- Cu2HgSiSTe2Se [Cm]: r2SCAN formation energy from the elements -0.26 eV/atom
- Zr-Li-Cu compound Zr4LiCu [No. 65]: PET-OMat-S (machine-learned potential) formation energy from the elements 0.00 eV/atom
- Mg3Zn2Se2Te3 [No. 160]: r2SCAN formation energy from the elements -0.95 eV/atom
- MgZn3STe3 [No. 25]: PBEsol formation energy from the elements -0.61 eV/atom
- lanthanum lutetium sulfide LaLuS3 [No. 63]: PBEsol formation energy from the elements -2.19 eV/atom
- CaLaZnSbO6 [No. 8]: PBEsol formation energy from the elements -2.36 eV/atom
- Ga2AlBP4 [P3m1]: PET-OMat-S (machine-learned potential) formation energy from the elements -0.27 eV/atom
- tantalum zirconium carbide Ta5ZrC3 [No. 156]: PBEsol formation energy from the elements -0.64 eV/atom
- CaCrMnP2 [I-4m2]: vdW-DF2 (remark: doubtful: it includes the strain energy of another functional's geometry) formation energy from the elements -0.57 eV/atom
- strontium scandium ruthenium germanide SrScRu2Ge2 [No. 99]: r2SCAN formation energy from the elements -0.60 eV/atom
- Zr4TeSe3 [No. 107]: RPA@r²SCAN formation energy from the elements -1.25 eV/atom
- hafnium molybdenum titanium nitride HfMoTi2N4 [No. 47]: HSE06 (remark: doubtful: it includes the strain energy of another functional's geometry) formation energy from the elements -1.37 eV/atom
- Hf4C2AsSe [No. 187]: r2SCAN formation energy from the elements -1.24 eV/atom
- Cu6S2Se [No. 139]: RPA@r²SCAN formation energy from the elements -0.20 eV/atom
- barium tin sulfide Ba6SnS8 [No. 225]: PBEsol+D3 (remark: doubtful: it includes the strain energy of another functional's geometry) formation energy from the elements -1.96 eV/atom
- Ti4InSiN2 [No. 187]: r²SCAN+SOC formation energy from the elements -1.26 eV/atom